Calculated properties

Ta2C (space group P-3m1), Ga migration by the vacancy mechanism, on Ta's site, paired with a vacancy of Ta by DFT (r2SCAN) (remark: not checked against measurements; activation energies built on it missed their lab check) -> migration barrier (within the (001) plane) 3.61 eV, upper bound on the migration barrier (in all three dimensions) 5.47 eV, top of the highest hop in which the guest moves (above the lowest guest-vacancy pair) 3.61 eV
a single Pt adatom on Ir(110) by DFT-PBEsol -> distance to the nearest Ir atom (at its lowest site) 2.58 Å, height above the clean surface's outermost atom (at its lowest site) 1.31 Å, Bader charge (at its lowest site) -0.23 e, magnitude of its Hirshfeld spin moment (at its lowest site) 0.00 μB
stibnite Sb2S3, substitutional Mo impurity at the Sb site (Mo_Sb), Wyckoff 4c, CN = 5 (S), d_avg = 2.70 Å by DD-RSH-CAM -> distance from the Mo atom to its nearest neighbour, S (charge +3) 2.21 Å, displacement of the Mo atom from the lattice site (charge +3) 0.27 Å, distance from the Mo atom to its nearest neighbour, S (charge +2) 2.27 Å, displacement of the Mo atom from the lattice site (charge +2) 0.24 Å, distance from the Mo atom to its nearest neighbour, S (charge +1) 2.41 Å, displacement of the Mo atom from the lattice site (charge +1) 0.33 Å
OH⁻-mediated Hf–O bond scission in the HfO2 model cluster Hf(OH)3-OHf(OH)3 in water, hydrolytic pathway, 1 M etchant, 4 added explicit waters by r2SCAN-D4/SMD//B3LYP-D4 (remark: this method missed its lab check; includes the metal's uptake of water; the metal may hold too few waters; forms with a further bridge, which can be much lower, were left out) -> Gibbs energy of the reactant complex relative to the separated reactants (25 °C) -145.0 kJ/mol, Gibbs energy of the transition state relative to the separated reactants (Hf-O breaks, 25 °C) -90.7 kJ/mol, Gibbs energy of the product complex relative to the separated reactants (25 °C) -128.2 kJ/mol